First-principles data

cubic Rb<sub>3</sub>CrTe<sub>4</sub> (I-43m), (001) in-plane biaxial strain of -1.5%
functional: r2SCAN
DOS within ~0.2 eV of E<sub>F</sub>: 0.628 states/eV per atom
spin polarisation in the vicinity of the Fermi level: 98.18 %
largest single-site spin moment (m<sub>max</sub>): 2.390 μ_B
energy relative to the unstrained structure: 1.502 meV/atom
mean biaxial stress (tension positive): -0.409 GPa

tetragonal Ni<sub>6</sub>InSb (P4/mmm)
functional: SCAN+rVV10
DOS within ~0.2 eV of E<sub>F</sub>: 0.705 states/eV per atom

tetragonal Ca<sub>2</sub>ReO<sub>4</sub> (I4/mmm)
functional: r2SCAN+SOC
DOS within ~0.2 eV of E<sub>F</sub>: 0.265 states/eV per atom

Ge3Si2C (Cm), -2% biaxial strain in the (001) plane
functional: PBEsol
DOS within ~0.2 eV of E<sub>F</sub>: 0.127 states/eV per atom
energy relative to the unstrained structure: 9.013 meV/atom
mean biaxial stress (tension positive): -3.948 GPa

hexagonal TiCu<sub>2</sub>Al (P6<sub>3</sub>/mmc), (0001) plane strained biaxially by +1.5%, remaining dimensions unchanged
functional: r2SCAN
DOS within ~0.2 eV of E<sub>F</sub>: 0.403 states/eV per atom
energy relative to the unstrained structure: 6.170 meV/atom
mean biaxial stress (tension positive): 5.005 GPa

tetragonal Li<sub>3</sub>In (I4/mmm), in the unit cell of Pd<sub>3</sub>In
functional: r2SCAN+SOC
DOS within ~0.2 eV of E<sub>F</sub>: 0.335 states/eV per atom
mean Fermi velocity ⟨v<sub>F</sub>⟩: 9.061 10⁵ m/s

Fe6BSi2 (P-62m), +3% biaxial strain in the (0001) plane
functional: LDA
DOS within ~0.2 eV of E<sub>F</sub>: 0.829 states/eV per atom
spin polarisation in the vicinity of the Fermi level: -40.59 %
largest single-site spin moment (m<sub>max</sub>): 2.046 μ_B

tetragonal TiMo<sub>5</sub>Ge<sub>2</sub> (P-4m2), at a pressure of 12 GPa
functional: HSE06
DOS within ~0.2 eV of E<sub>F</sub>: 0.337 states/eV per atom

Zr5Si4 (R-3m), +2.25% biaxial strain in the (0001) plane
functional: LDA
DOS within ~0.2 eV of E<sub>F</sub>: 0.397 states/eV per atom

orthorhombic Cu<sub>6</sub>GaSb (Pmm2), sheared by +2.25% between the [001] and [100] axes
functional: PBEsol
DOS within ~0.2 eV of E<sub>F</sub>: 0.270 states/eV per atom
energy relative to the unstrained structure: 0.985 meV/atom
shear stress τ: 1.161 GPa

cubic BaSrScRuO<sub>6</sub> (F-43m)
functional: AM05
remark: not the ground state
DOS within ~0.2 eV of E<sub>F</sub>: 0.373 states/eV per atom
spin polarisation in the vicinity of the Fermi level: 27.60 %
largest single-site spin moment (m<sub>max</sub>): 1.443 μ_B

orthorhombic Cr<sub>2</sub>Ir (Cmcm), (001) in-plane biaxial strain of +1.5%
functional: r2SCAN
remark: doubtful: the average over energy may be far from the value at the Fermi level itself, and can even change the other way
DOS within ~0.2 eV of E<sub>F</sub>: 1.049 states/eV per atom

hexagonal MoAu<sub>5</sub> (P-62m), (0001) in-plane biaxial strain of +2%
functional: LDA
DOS within ~0.2 eV of E<sub>F</sub>: 0.722 states/eV per atom
spin polarisation in the vicinity of the Fermi level: 10.43 %
largest single-site spin moment (m<sub>max</sub>): 0.407 μ_B

orthorhombic Zr<sub>2</sub>Te (Cmcm), (010) in-plane biaxial strain of -1.5%
functional: rMS-RPBEl
DOS within ~0.2 eV of E<sub>F</sub>: 0.648 states/eV per atom

tetragonal Hf<sub>2</sub>Ta<sub>5</sub> (I4/mmm)
functional: r2SCAN+rVV10
DOS within ~0.2 eV of E<sub>F</sub>: 1.410 states/eV per atom

rhombohedral Sc<sub>2</sub>InSe (R3m), in the unit cell of Sc<sub>2</sub>InS
functional: HSE06
DOS within ~0.2 eV of E<sub>F</sub>: 0.422 states/eV per atom
mean Fermi velocity ⟨v<sub>F</sub>⟩: 4.763 10⁵ m/s

monoclinic BaAuAg (C2/m), in the unit cell of SrAuAg
functional: PBEsol
DOS within ~0.2 eV of E<sub>F</sub>: 0.329 states/eV per atom

monoclinic ordered CaHf<sub>0.5</sub>Zr<sub>0.5</sub>Sb<sub>2</sub> (P2/m)
functional: PBEsol
DOS within ~0.2 eV of E<sub>F</sub>: 0.219 states/eV per atom

UAs (Fm-3m)
functional: mTASK
DOS within ~0.2 eV of E<sub>F</sub>: 2.120 states/eV per atom
mean Fermi velocity ⟨v<sub>F</sub>⟩: 1.193 10⁵ m/s
spin polarisation in the vicinity of the Fermi level: 89.91 %
largest single-site spin moment (m<sub>max</sub>): 2.514 μ_B
experiment: ordered moment 2.2 μB (NaCl type, for U, low-temperature f1A magnetic phase, neutron diffraction)

hexagonal CaAuAs (P-6m2), uniaxial strain ε = -2.4% along [1-100]
functional: HSE06
DOS within ~0.2 eV of E<sub>F</sub>: 0.171 states/eV per atom
mean Fermi velocity ⟨v<sub>F</sub>⟩: 5.954 10⁵ m/s

tetragonal MnFe<sub>5</sub>In<sub>4</sub> (P4/mmm)
functional: PBEsol+SOC
DOS within ~0.2 eV of E<sub>F</sub>: 1.177 states/eV per atom
largest single-site spin moment (m<sub>max</sub>): 2.137 μ_B
maximum absolute local orbital moment: 0.108 μ_B

V2Hf2C3 (R3m)
functional: PBEsol
DOS within ~0.2 eV of E<sub>F</sub>: 0.534 states/eV per atom

cubic TiGa<sub>7</sub> (Fm-3m)
functional: PBEsol
DOS within ~0.2 eV of E<sub>F</sub>: 0.528 states/eV per atom

PdAl6 (P4/mmm)
functional: PBEsol
DOS within ~0.2 eV of E<sub>F</sub>: 0.413 states/eV per atom